DFT results

| Compound | System | Functional | Remark | Standard Gibbs energy change at 25 °C [kJ/mol] |
|---|---|---|---|---|
| aqueous conversion of [La(C5H7O2)(OH)(H2O)4]⁺ (distorted pentagonal bipyramidal, singlet, ligand bound by 2 carbonyl O) to [La(C5H7O2)(OH)(H2O)2]⁺ (trigonal bipyramidal, singlet, ligand bound by 2 carbonyl O) | balanced by liquid water; ligand, in any protonation state: acetylacetonate | ωB97M-V/SMD//B3LYP-D4 with no outer waters | not checked against measurements | 3.0 |
| aqueous conversion of [Pt(C2H6NO)(OH)3(H2O)] (octahedral, singlet, ligand bound by 1 alcohol O and 1 amine N) to [Pt(C2H7NO)(OH)4] (octahedral, singlet, ligand bound by 1 alcohol OH and 1 amine N, protonated at coordinated alcohol O) | balanced by liquid water; ligand, in any protonation state: ethanolamine | PBE0-D3(BJ)/SMD//B3LYP-D4 with no outer waters | not checked against measurements | 10.4 |
| aqueous conversion of [WO2(C6H5O3)(OH)2]⁻ (distorted octahedral, singlet, ligand bound by 1 carbonyl O and 1 phenolic O) to [WO3(C6H5O3)]⁻ (trigonal bipyramidal, singlet, ligand bound by 1 carbonyl O and 1 phenolic O) | balanced by liquid water; ligand, in any protonation state: maltolate | LC-ωPBE-D3(BJ)/SMD//B3LYP-D4 with no outer waters | not checked against measurements | 5.1 |
| aqueous conversion of [Pt(CH2N5)2(H2O)2] (square planar, singlet, ligand bound by 2 ring N) to [Pt(CH2N5)(CH3N5)(OH)(H2O)] (square planar, singlet, ligand bound by 2 ring N, protonated at ring N) | balanced by liquid water; ligand, in any protonation state: 5-aminotetrazolate | PBE0-D3(BJ)/SMD//B3LYP-D4 with no outer waters | not checked against measurements | -4.7 |
| the aqueous conversion of [TeF2(OH)3]⁻ (distorted square pyramidal, singlet) to [TeOF2(OH)]⁻ (seesaw, singlet) | balanced by liquid water | PBE0-D3(BJ)/SMD//B3LYP-D4 with no outer waters | not checked against measurements | -19.7 |
| the aqueous conversion of [As(H2PO4)2(OH)] (trigonal pyramidal, singlet, ligand bound by 2 phosphoryl O, protonated at phosphoryl O ×4) to [As(H2PO4)2(OH)(H2O)] (seesaw, singlet, ligand bound by 2 phosphoryl O, protonated at phosphoryl O ×4) | balanced by liquid water; ligand, in any protonation state: phosphate | PBE0-D3(BJ)/SMD//B3LYP-D4 with no outer waters | not checked against measurements | 18.2 |
| the aqueous conversion of [GeF(H2O)2]⁺ (trigonal pyramidal, singlet) to [GeF(H2O)3]⁺ (seesaw, singlet) | balanced by liquid water | LC-ωPBE-D3(BJ)/SMD//B3LYP-D4 with no outer waters | not checked against measurements | 8.6 |
| aqueous conversion of [WOF(OH)3]⁻ (distorted trigonal bipyramidal, doublet) to [WOF(OH)3(H2O)]⁻ (octahedral, doublet) | balanced by liquid water | PBE0-D3(BJ)/SMD//B3LYP-D4 with no outer waters | not checked against measurements | 13.1 |
| aqueous conversion of [Pt(C2O4)(OH)2(H2O)2] (octahedral, singlet, ligand bound by 2 carboxyl O) to [Pt(C2HO4)(OH)3(H2O)2] (octahedral, singlet, ligand bound by 1 carboxyl O, protonated at carboxyl O) | balanced by liquid water; ligand, in any protonation state: oxalate | LC-ωPBE-D3(BJ)/SMD//B3LYP-D4 with no outer waters | not checked against measurements | 33.7 |
| the aqueous conversion of [Ce(C5H8NO2)(H2O)7]²⁺ (tricapped trigonal prismatic, doublet, ligand bound by 1 amine N and 1 carboxyl O) to [Ce(C5H8NO2)(H2O)7]²⁺ (square antiprismatic, doublet, ligand bound by 1 carboxyl O) | ligand, in any protonation state: L-prolinate | ωB97M-V/SMD//B3LYP-D4 with no outer waters | not checked against measurements | 8.3 |
| the aqueous conversion of [Sr(C2HO4)(H2O)6]⁺ (dodecahedral, singlet, ligand bound by 2 carboxyl O, protonated at carboxyl O) to [Sr(C2HO4)(H2O)5]⁺ (pentagonal bipyramidal, singlet, ligand bound by 2 carboxyl O, protonated at carboxyl O) | balanced by liquid water; ligand, in any protonation state: oxalate | r²SCAN-D4/SMD//B3LYP-D4 with no outer waters | not checked against measurements | 12.1 |
| aqueous conversion of [LaF2(OH)(H2O)5] (distorted square antiprismatic, singlet) to [LaF2(OH)(H2O)3] (octahedral, singlet) | balanced by liquid water | PBE0-D3(BJ)/SMD//B3LYP-D4 with no outer waters | not checked against measurements | -22.2 |